We ran r²SCAN on MnPt₃Ge (P1̄, no. 2) and found that its mean Bader charge (Mn) is 1.06 e, its mean Bader charge (Pt) is -0.58 e and its mean Bader charge (Ge) is 0.68 e.

We ran r2SCAN+U+rVV10 on BaMnBr₆ (C2/c, no. 15) and found that its mean Bader charge (Ba) is 1.57 e, its mean Bader charge (Mn) is 1.43 e and its mean Bader charge (Br) is -0.50 e.

We ran r²SCAN on Ba₂Ag₄SnGe₃ (P4̄m2, no. 115) and found that its mean Bader charge (Ba) is 1.28 e, its mean Bader charge (Ag) is -0.37 e, its mean Bader charge (Sn) is 0.02 e and its mean Bader charge (Ge) is -0.36 e.

When C15H6F4Hg2N2O (P21) is calculated with r2SCAN+rVV10, the mean Bader charge (Hg) is 0.77 e, the mean Bader charge (C) is 0.31 e, the mean Bader charge (O) is -1.18 e, the mean Bader charge (N) is -1.38 e, the mean Bader charge (H) is 0.08 e and the mean Bader charge (F) is -0.68 e.

We ran r²SCAN on KAg₂ZnF₅ (Immm, no. 71) and found that its mean Bader charge (K) is 0.90 e, its mean Bader charge (Ag) is 0.77 e, its mean Bader charge (Zn) is 1.50 e and its mean Bader charge (F) is -0.79 e.

When NiRhZnGa (F4̄3m, no. 216) is calculated with r²SCAN, the mean Bader charge (Ni) is -0.14 e, the mean Bader charge (Rh) is -0.76 e, the mean Bader charge (Zn) is 0.41 e and the mean Bader charge (Ga) is 0.49 e.

When C₄H₇N₃O₅S (Cc, no. 9) is calculated with r2SCAN+rVV10, the mean Bader charge (C) is 0.93 e, the mean Bader charge (H) is 0.45 e, the mean Bader charge (O) is -1.37 e, the mean Bader charge (N) is -1.34 e and the mean Bader charge (S) is 4.04 e.

When NiAu₂F₈ (P2₁/c, no. 14) is calculated with r2SCAN+U, the mean Bader charge (Ni) is 1.55 e, the mean Bader charge (Au) is 1.58 e and the mean Bader charge (F) is -0.59 e.